formula; system; theory; remark; a_iso(¹¹B) [MHz]; dipolar hyperfine coupling T of ¹¹B (A∥ = a_iso + 2T) [MHz]; boron-11 quadrupole coupling constant (QCC) [MHz]; net unpaired spin inside the atomic Voronoi polyhedron [electrons]
h-boron nitride; antisite nitrogen on the boron sublattice neighboring antisite boron on the nitrogen sublattice, at the measured lattice, charge -1, spin 1/2, about C1 symmetry, nucleus: B with 3 N at 1.38 to 1.45 Å, 2.49 Å from the atom with the most spin; DD-PBE0 on HSE06 geometries; this charge is never the stable one; 2.32; 2.40; 3.63; 0.035
GaN (gallium nitride); manganese at the gallium position neighboring boron at the gallium position, charge 0, spin 2, about C1 symmetry, nucleus: B with 4 N at 1.62 to 1.68 Å, part of the defect, 3.14 Å from the atom with the most spin; DD-PBE0 on HSE06 geometries; -; 3.49; 0.84; -0.24; 0.014